r²SCAN+rVV10 gives Pm-3m YPt3(110) on top of Cmcm CaPtO3(110) (remark: this method failed a lab check: work of separation) a separation work of 3.25 J/m².

r²SCAN+rVV10 with HSE06 band edges gives ML SnSe contacted by Al(111) (remark: this method failed a lab check: a barrier's change between two contacts, against spectra) an n-type barrier height of 0.618 eV and a p-type barrier height of 0.927 eV.

r2SCAN gives Be2MgTe3 in #9 a minimal coincident interface area (MCIA) with 4H-SiC(0001) at 2% tolerance of 172 Å² and a lattice mismatch strain on 4H-SiC(0001) (best simple match) of 15.8 %.

r²SCAN+rVV10 with HSE06 band edges gives I-42d AgInTe2(110) on a F-43m CdTe(110) substrate a valence band discontinuity ΔEv (positive if higher in AgInTe2) of 0.271 eV and a conduction band discontinuity ΔEc (positive if higher in AgInTe2) of -0.224 eV.

r²SCAN+rVV10 predicts that I4/m Nb5Se4(100) on R-3c RhF3(10-14) (remark: this method failed a lab check: work of separation) has a separation work of 2.38 J/m².

r²SCAN+rVV10 predicts that R-3m RbTmS2(0001) on P-3m1 La2O3(0001) has a separation work of 0.202 J/m², a shortest interatomic distance across the interface of 3.54 Å and an interface dipole Δ of -0.359 eV.

r²SCAN+rVV10 with HSE06 band edges predicts that P21/c LaTaO4(100) on a F-43m VFeSb(110) substrate has a valence band discontinuity ΔEv (positive if higher in LaTaO4) of -3.65 eV and a conduction band discontinuity ΔEc (positive if higher in LaTaO4) of -0.0997 eV.

an optimally tuned hybrid (PBE-based, with a spin-orbit correction) gives wolframite-type O4ScTa a calculated difference between the minimum direct gap and the fundamental gap with the optimally tuned hybrid functional of 0.00 eV.

r²SCAN+rVV10 gives Fm-3m Ba2MgWO6(100) on top of Pm-3m BaSnO3(100) a separation work of 3.01 J/m², a shortest interatomic distance across the interface of 2.01 Å and an interface dipole Δ of -1.97 eV.

r²SCAN+rVV10 predicts that Fm-3m RbI(100) on P63mc ZnO(10-10) has a separation work of 0.720 J/m², a shortest interatomic distance across the interface of 2.69 Å and an interface dipole Δ of -1.43 eV.

r²SCAN+rVV10 gives P63/mcm Y5Ge3(0001) on R-3 MgTiO3(0001) a shortest interatomic distance across the interface of 2.26 Å and an interface dipole Δ of 0.196 eV.

r²SCAN+rVV10 predicts that I4/mcm Mo5Si3(100) on top of Fd-3m C(100), lattice match 2 has a shortest interatomic distance across the interface of 1.88 Å and an interface dipole Δ of -1.20 eV.

r²SCAN+rVV10 with HSE06 band edges predicts that a Fm-3m Ca(111) contact to I41/amd HfSiO4(101), lattice match 3 (remark: this method failed a lab check: a barrier's change between two metals on one substrate) has an n-type barrier height of 2.11 eV and a p-type barrier height of 5.18 eV.

r²SCAN+rVV10 gives Fm-3m TiC(100) on top of I-42d CuPN2(101) (remark: this method failed a lab check: work of separation) a separation work of 2.46 J/m².

r²SCAN+rVV10 with HSE06 band edges predicts that P-3m1 CaZn2P2(0001) on a F-43m AlP(111)A substrate has a valence band discontinuity ΔEv (positive if higher in CaZn2P2) of 0.288 eV and a conduction band discontinuity ΔEc (positive if higher in CaZn2P2) of -0.481 eV.

r²SCAN+rVV10 predicts that P42/mnm Ti2N(111) on top of P-4m2 AlInAs2(112) [zincblende (110)] has a shortest interatomic distance across the interface of 2.48 Å and an interface dipole Δ of 0.0850 eV.